DFT results

compound  space group  theory  εs  experimental value
orthorhombic BiGa2OF7  #44  r2SCAN meta-GGA  8.2  -
monoclinic Cu2F5  #15  r²SCAN and HSE06  12.3  -
tetragonal MnTa2O6  #136  r²SCAN+U and HSE06  35.0  MnTa2O6 (Pbcn): static permittivity = 20.3 (ceramic, at microwave frequency)
monoclinic Ba3WO6  #12  r2SCAN meta-GGA  28.5  -
triclinic Sr(HSeO3)2  #2  r²SCAN and r²SCAN+rVV10  6.8  -
monoclinic SrAg2MnV2O8  #15  r²SCAN+U and HSE06  12.8  -
TlClO3  R3m  r2SCAN meta-GGA  15.6  -
trigonal BiHfTaO6  #163  r2SCAN meta-GGA  102.0  -
YInV2O8  I-4m2  r2SCAN meta-GGA  14.1  -
monoclinic MgCoO2  #11  r²SCAN+U and HSE06  11.4  -
4H-SnS2  -  r²SCAN and r²SCAN+rVV10  13.0  SnS2 (P-3m1): static permittivity = 6.2 (along c, infrared reflectivity)
tetragonal Cs2YbCl4  #139  r²SCAN and r²SCAN+rVV10  7.5  -
theta-Al2O3  #12  r2SCAN meta-GGA  8.3  Al2O3 (phase not stated): static permittivity = 9.4 (at 0.1 GHz)
Y5Co2O12  P1  r²SCAN+U and HSE06  16.0  -
TmAl3(BO3)4  R32  r2SCAN meta-GGA  9.9  -
monoclinic Be2Si2As3P  #5  r2SCAN meta-GGA  10.4  -
monoclinic CuV5O12  #5  PBEsol+U  14.6  -
Sr3Ga3NbSi2O14  P321  r2SCAN meta-GGA  14.4  static permittivity = 21.9 (Ca3Ga2Ge4O14 type, single crystal, along c)
Ag2Cr2SnS6  C2/m  r²SCAN and PBEsol+U  10.3  -
rhombohedral KNbO3  #160  r2SCAN meta-GGA  33.7  KNbO3 (perovskite, Amm2): static permittivity = 700 (298 K)
monoclinic Sr7Mn4O15  #14  r²SCAN+U and HSE06  18.1  -
cubic Ca6ZrO8  #225  r2SCAN meta-GGA  12.8  -
scheelite-type NdAsO4  -  r2SCAN meta-GGA  12.3  -
triclinic FeSn(BO3)2  #2  r²SCAN+U and HSE06  8.5  -
NaNbO3  R3c  r2SCAN meta-GGA  39.2  NaNbO3 (Pbcm): static permittivity = 209 (approximate value)
stibivanite-2M (VSb2O5)  -  r²SCAN+U and HSE06  10.3  -
LiIO3  P63  r2SCAN meta-GGA  7.6  static permittivity = 6.6 (for longitudinal-wave transducer element)
Ag4InF7  P-1  r2SCAN meta-GGA  21.1  -
rhombohedral BaSr(SeO4)2  #148  r2SCAN meta-GGA  9.2  -
monoclinic CaAl2SiO6  #5  r2SCAN meta-GGA  8.9  -
monoclinic Ag2ZnCoF6  #14  r²SCAN+U and HSE06  8.7  -
TlPb2Cl5  P21/c  r²SCAN and r²SCAN+rVV10  26.8  -